crystal  symmetry  case  functional  remark  result  measured
(10-17)-oriented Ba2Al2Si2O8Te surface  R-3  -  r2SCAN meta-GGA  perhaps lowered by a distortion  surface energy 0.75 J/m²  -
dimolybdenum phosphide (Mo2P)  Pnnm  (421) slab  RPBE  on (421), nearest to Mo  barrier to splitting gaseous N2 in RPBE 0.09 eV  -
In24GeBi22Te  P-4m2  -  r²SCAN+rVV10  -  net magnetic moment 0.00 μB per atom  -
HfFeAl  Cmcm  -  r2SCAN meta-GGA  -  magnetisation 0.00 T; size of the spin polarisation at Fermi level 0.00 %; lead of parallel spins over the best other order -12 meV per magnetic atom  -
CeThO4  P-3m1  -  r²SCAN+rVV10  -  bulk modulus 183 GPa  -
Ba3Sc2N4  C2/c  -  r2SCAN meta-GGA  -  density 5.07 g/cm³; energy above competing phases 147 meV/atom; cohesive energy 4.87 eV/atom  -
Li2Tl2GeS4  C222  -  DD-RSH-CAM with spin-orbit coupling  -  computed band gap 3.39 eV  -
Sr2Ag2O5  P4_2/m  -  r2SCAN meta-GGA  -  shear modulus 34 GPa; Young's modulus 90 GPa  -
Sr5Bi2Te2  R3  neutral Te vacancy  r²SCAN+rVV10  -  change of the net moment by a vacancy 0.00 μB  -
CsCl-type rubidium iodide  Pm-3m  -  r²SCAN+rVV10  -  shear modulus 9 GPa; Young's modulus 23 GPa  RbI (Fm-3m): shear modulus = 5 GPa; RbI (NaCl structure, Fm-3m): Young's modulus = 13.04 GPa (polycrystal, 298 K, Voigt-Reuss-Hill average of single-crystal constants, from single-crystal elastic constants)
Ru2Ga2Al  I4/mmm  -  r2SCAN meta-GGA  -  volume 13.7 Å³ per atom  -
Ca3N4  P-1  -  r2SCAN meta-GGA  -  largest atomic moment 0.24 μB; magnetisation 0.00 T; lead of parallel spins over the best other order -26 meV per magnetic atom  -
SrTiN2  P4/nmm  (100) surface  RPBE  -  adsorption energy of N by RPBE 0.99 eV  -
Ta8Mo4AsS23  Cm  -  r2SCAN meta-GGA  -  formation energy -1.05 eV per atom  -
In2SiSe4  I222  -  r²SCAN+rVV10  -  volume 28.9 Å³ per atom  -
(102)-oriented TaW2Pd surface  P4_2/mmc  -  r2SCAN meta-GGA  -  work function 4.50 eV  -
BaGe4O9  P321  -  r2SCAN meta-GGA  -  net magnetic moment 0.00 μB per atom  -
Ni7CrNb16O48  C2  -  r²SCAN+U  -  computed band gap with spin-orbit coupling 0.30 eV  -
ZnAl6GeP8  Cm  -  r2SCAN meta-GGA  -  net magnetic moment 0.00 μB per atom  -
Ti4Cd3ZnB7  Cmcm  -  r2SCAN meta-GGA  -  density 6.33 g/cm³; energy above competing phases 40 meV/atom; cohesive energy 5.22 eV/atom; states at Fermi level 0.22 per eV per atom  -
MgHf2ON2  P4/nmm  -  r2SCAN meta-GGA  -  net magnetic moment 0.00 μB per atom  -
(10-1)-oriented CaHf2ZrN4 surface  P2/m  -  r2SCAN meta-GGA  -  surface energy 1.39 J/m²  -
TiCdAl2As4  I-4  (121) surface  r2SCAN meta-GGA  may be polar  surface energy 0.84 J/m²  -
(001)-oriented KAl5Sb4Te2 surface  I-4m2  -  r²SCAN+rVV10  -  ionization potential 2.41 eV  -